First-principles data

Calculations on Ba4Zr3PbO12 in Im-3m with DFT-LDA yield an energy relative to the composition-weighted average of BaZrO3 and BaPbO3 in their Pm-3m forms of -11.30 meV/atom.